Calculated properties

When a Ga atom (bonded to 4 O; 3.67 Å from the defect) at an O vacancy (charge 0; the missing O was bonded to 2 Ga and 1 Zn; nearest metals Ga at 1.5 Å, Ga at 1.7 Å, Zn at 2.6 Å, Zn at 3.2 Å and Ga at 3.6 Å) in amorphous gallium zinc oxide with an atomic Ga:Zn ratio of 2:1 is calculated with LAK on r2SCAN geometries (remark: such values missed their lab check; a learned potential made the glass), the gallium-71 quadrupolar coupling C_Q is 11.5 MHz.

We ran DFT-r2SCAN on a Ga atom (bonded to 5 O; 3.51 Å from the defect) at interstitial H (charge -1; as a hydroxyl; nearest metals Zn at 2.5 Å, Ga at 2.5 Å, Ga at 2.6 Å, Ga at 2.6 Å and Ga at 2.8 Å) in amorphous gallium zinc oxide with an atomic Ga:Zn ratio of 5:1 (remark: such values missed their lab check; a learned potential made the glass; metals trap two of the electrons) and found that its gallium-71 quadrupolar coupling C_Q is 17.5 MHz and its electric field gradient asymmetry parameter is 0.12.

We ran HSE06 on r2SCAN geometries on a Ga atom (neighbours O at 1.85, 1.87, 2.03 and 2.08 Å; H at 1.80 Å; nearest metal In at 3.20 Å; 1.8 Å from the defect) at an O vacancy holding one H (charge -1; as H on metal; the missing O was bonded to 2 In and 1 Ga; nearest metals Ga at 1.9 Å, In at 2.2 Å, In at 2.3 Å, In at 3.0 Å and In at 3.6 Å) in amorphous In-Ga oxide (In:Ga = 2:1) (remark: such values missed their lab check; a learned potential made the glass; it may ionize in a larger cell; metals trap two of the electrons, and in HSE06 such forms are almost never as stable as charge +1; includes a lasting rearrangement of the glass) and found that its gallium-71 quadrupolar coupling C_Q is -13.3 MHz and its electric field gradient asymmetry parameter is 0.79.

We ran DFT-r2SCAN on a Ga atom (bonded to 4 O at 1.85 to 1.89 Å) in amorphous In-Ga oxide (In:Ga = 1:5) (defect-free, quenched sample 4) (remark: such values missed their lab check; a learned potential made the glass; the sign means little, as η is near 1) and found that its gallium-71 quadrupolar coupling C_Q is -12.2 MHz and its electric field gradient asymmetry parameter is 0.97.

When a Ga atom (bonded to 4 O; 3.10 Å from the defect) at interstitial H (charge -1; as a hydroxyl; nearest metals Zn at 2.2 Å, Zn at 2.5 Å, Ga at 2.7 Å, Ga at 2.8 Å and Ga at 3.0 Å) in amorphous Ga-Zn oxide (Ga:Zn = 1:1) is calculated with HSE06 on r2SCAN geometries (remark: such values missed their lab check; a learned potential made the glass; metals trap two of the electrons), the gallium-71 quadrupolar coupling C_Q is 34.6 MHz.

We ran DFT-r2SCAN on a Ga atom (bonded to 4 O; 2.43 Å from the defect) at interstitial H (charge -1; as a hydroxyl; nearest metals Ga at 2.4 Å, Ga at 2.5 Å, Ga at 2.7 Å, Ga at 2.8 Å and In at 3.2 Å) in amorphous indium gallium oxide with an atomic In:Ga ratio of 1:2 (remark: such values missed their lab check; a learned potential made the glass; it may ionize in a larger cell; metals trap two of the electrons, and in HSE06 such forms are almost never as stable as charge +1) and found that its gallium-71 quadrupolar coupling C_Q is 19.5 MHz and its electric field gradient asymmetry parameter is 0.80.

When a Ga atom (neighbours O at 1.80, 1.86 and 1.89 Å; H at 1.61 Å; nearest metal Zn at 2.52 Å; 1.61 Å from the defect) at an O vacancy holding one H (charge +1; as H on metal; the missing O was bonded to 2 Ga and 1 Zn; nearest metals Ga at 2.1 Å, Zn at 2.3 Å, Ga at 2.4 Å, Ga at 3.0 Å and Zn at 3.2 Å) in amorphous gallium zinc oxide with an atomic Ga:Zn ratio of 1:2 is calculated with DFT-r2SCAN (remark: such values missed their lab check; a learned potential made the glass; includes a lasting rearrangement of the glass), the gallium-71 quadrupolar coupling C_Q is 19.6 MHz and the electric field gradient asymmetry parameter is 0.67.

When a Ga atom (bonded to 5 O; 3.82 Å from the defect) at interstitial H (charge -1; as a hydroxyl; nearest metals Ga at 2.4 Å, Ga at 2.4 Å, Ga at 2.9 Å, Ga at 3.3 Å and Ga at 3.4 Å) in a-Ga2O3 is calculated with HSE06 on r2SCAN geometries (remark: such values missed their lab check; a learned potential made the glass; metals trap two of the electrons; includes a lasting rearrangement of the glass), the gallium-71 quadrupolar coupling C_Q is -25.4 MHz.

When a Ga atom (with a share of the trapped electrons; neighbours O at 1.88, 1.89 and 1.92 Å; nearest metal Ga at 2.60 Å; 1.68 Å from the defect) at an O vacancy with one H 3.7 Å away (charge -1; as H on metal; the missing O was bonded to 1 In, 1 Ga and 2 Zn; the metals nearest to the vacant site are Ga at 1.2 Å, Ga at 1.7 Å, Ga at 2.8 Å, Zn at 3.0 Å and In at 3.3 Å) in amorphous InGaZnO4 (cooled at 3 K/ps) is calculated with DFT-r2SCAN (remark: such values missed their lab check; a learned potential made the glass; it may ionize in a larger cell; metals trap two of the electrons, and in HSE06 such forms are almost never as stable as charge +1), the gallium-71 quadrupolar coupling C_Q is -19.5 MHz and the electric field gradient asymmetry parameter is 0.53.

We ran DFT-r2SCAN on a Ga atom (bonded to 6 O at 1.92 to 2.04 Å) in amorphous phase of In-Ga-Zn-O with 1:4:1 cation stoichiometry (pristine, quenched model 4) (remark: such values missed their lab check; a learned potential made the glass) and found that its gallium-71 quadrupolar coupling C_Q is 11.5 MHz and its electric field gradient asymmetry parameter is 0.37.

We ran DFT-r2SCAN on a Ga atom (bonded to 4 O; 3.00 Å from the defect) at interstitial H (charge -1; as H on metal; nearest metals Zn at 1.8 Å, In at 1.9 Å, Ga at 2.6 Å, Ga at 3.0 Å and In at 3.0 Å) in amorphous In-Ga-Zn oxide (In:Ga:Zn = 3:2:1) (remark: such values missed their lab check; a learned potential made the glass; usually not the lowest form at this charge) and found that its gallium-71 quadrupolar coupling C_Q is -8.7 MHz and its electric field gradient asymmetry parameter is 0.88.